According to rev-vdW-DF2, the band of the O-H stretch of weakly hydrogen-bonded OH bonded to Si (2 modes per cell) at the reacting site before the step Zn-O-H* + HfCl4 → Zn-O-HfCl3* + HCl (earlier: ZnMe2 binds at O-H and loses Me as CH4, then H2O replaces the grafted group's Me with OH, releasing CH4) on low-cristobalite SiO<sub>2</sub>(101) (single-silanol coverage: 4.9 nm⁻²) (supercell cross-section 1.6 nm²) has an avg. bond length (stretching bonds) of 0.981 angstrom.